DFT results

[GGA-PBEsol] AlCoIrZr (#216): lowest optical phonon frequency at Γ (imaginary shown as negative) = 165.4 cm⁻¹
[r²SCAN] CdCaSrAsSb (#36), uniaxially strained by +1% along [100]: lowest optical phonon frequency at Γ (imaginary shown as negative) = 50.36 cm⁻¹
[r²SCAN] Ti2Hf2P (#164): lowest optical phonon frequency at Γ (imaginary shown as negative) = 86.66 cm⁻¹
[GGA-PBEsol] LaY2Mg3 (#123): lowest optical phonon frequency at Γ (imaginary shown as negative) = 73.71 cm⁻¹
[MACE-MPA-0 (machine-learned potential)] CoSc4 (#87): lowest optical phonon frequency at Γ (imaginary shown as negative) = 96.88 cm⁻¹
[optB88-vdW] TeSe2 (#5), uniaxially strained by -3% along [010] (remark: doubtful: it relaxed to a cell whose proportions differ from the given one's by over 8%): lowest optical phonon frequency at Γ (imaginary shown as negative) = 88.03 cm⁻¹
[GGA-PBEsol] Ga2SrO4 (#5), constrained to the SrAl2O4 lattice: lowest optical phonon frequency at Γ (imaginary shown as negative) = 73.50 cm⁻¹, average electronic part of the relative permittivity = 3.499, long-wavelength refractive index n∞ averaged over polarisation directions = 1.870
[r²SCAN] Ga3Zn (#187), constrained to the ZnAl3 lattice: lowest optical phonon frequency at Γ (imaginary shown as negative) = -40.17 cm⁻¹
[PET-MAD-S 1.6+D3(BJ) (machine-learned potential)] CdZn2Te3 (#36): lowest optical phonon frequency at Γ (imaginary shown as negative) = 37.61 cm⁻¹
[SevenNet-l3i5 (machine-learned potential)] Ta4CuAl3 (P3m1): lowest optical phonon frequency at Γ (imaginary shown as negative) = 25.60 cm⁻¹
[PET-OMat-S (machine-learned potential)] SnWO5 (Cm) (remark: doubtful): lowest optical phonon frequency at Γ (imaginary shown as negative) = 36.21 cm⁻¹
[GGA-PBEsol] Cs2MoF5 (P4/mmm), -0.75% biaxial strain in the (001) plane (remark: not the ground state): lowest optical phonon frequency at Γ (imaginary shown as negative) = 43.47 cm⁻¹
[r²SCAN] NiHf6Ge2 (#189), uniaxially strained by -0.5% along [0001]: lowest optical phonon frequency at Γ (imaginary shown as negative) = 97.53 cm⁻¹
[PET-MAD-S 1.6 (machine-learned potential)] ZnAlZr (#107): lowest optical phonon frequency at Γ (imaginary shown as negative) = 153.3 cm⁻¹
[Stillinger-Weber (force field)] Hg5Se2Te3 (#160), uniaxially strained by +0.75% along [1-100]: lowest optical phonon frequency at Γ (imaginary shown as negative) = 22.54 cm⁻¹
[HSE06+D3(BJ)] TiZrTe4 (#10): lowest optical phonon frequency at Γ (imaginary shown as negative) = 62.14 cm⁻¹